DFT results

Calculations on Ti3MoB4 (space group Pm) with r²SCAN yield a calculated energy gap of 0.0 eV.
Calculations on Cl₄LiV (space group P2/c) with HSE06 yield a calculated energy gap of 2.6 eV.
With r2SCAN+U, we obtain for Mg₃₀O₃₂SnZn (space group P4/mmm) a rigidity modulus of 119 GPa and an elastic modulus of 287 GPa.
With AMSET (r2SCAN's bands fitted to HSE06's, without spin-orbit coupling), we obtain for LiNbO3-type zinc metastannate (space group R3c) (temperature: 300, bands: hse06, carriers: electrons, doping: 19) an electron mobility at 300 K (AMSET) of 192 cm²/Vs, an AMSET electron mobility along the second-best axis at 300 K of 193 cm²/Vs, a relative contribution of polar optical phonons to electron scattering in the pure crystal at 300 K of 95 %, a polar optical phonon scattering rate of electrons in the pure crystal at 300 K of 35.7 per ps, an electron mobility at n = 10¹⁹ cm⁻³ and 300 K (AMSET) of 175 cm²/Vs and an electrical conductivity at an electron concentration of 10¹⁹ cm⁻³ and 300 K (AMSET) of 281 S/cm. When ZnSnO3 (amorphous) is measured, the electron mobility is 30 cm²/(V s) (film, equal parts ZnO and SnO2).
With linear response in r2SCAN, we obtain for hexagonal titanium diboride a λ of 0.12.
With a photodiode's simulation (drift-diffusion, with HSE06's gap and AMSET on r2SCAN's bands), we obtain for CuSe₃TiTl (space group P2₁/m) a photodiode f_3dB of 1.48 GHz, a bandwidth-efficiency product of 1.48 GHz and a saturation photocurrent density of 269.8 A/cm².
With r²SCAN, we obtain for the (01-18) surface of Zn2TeSe (space group R3m) a γ_surf of 0.3 J/m^2.
With r2SCAN+rVV10, we obtain for lanthanum platinum borocarbide (space group I4/mmm) an E_form of -0.7 eV/atom.
Calculations on CuO₈P₂V (space group P1̄) with r2SCAN+U yield a density of 3.81 g/cm^3 and a decomposition energy ΔEd (compound minus competing phases) of 10 meV atom⁻¹.
With HSEsol, we obtain for stannite CdCu₂SiTe₄ (space group I4̄2m) (remark: without LO-TO splitting) a highest Γ-point phonon frequency of 376 cm⁻¹.
Calculations on O₅Sc₂Ti (space group Cmc2₁) with r²SCAN yield a r2SCAN phonon thermal conductivity κph in the direction of best heat conduction at 300 K of 9.60 W/mK.
Calculations on PrCu2Si2 (space group I4/mmm) with r2SCAN+rVV10 yield an E_form of -0.6 eV/atom.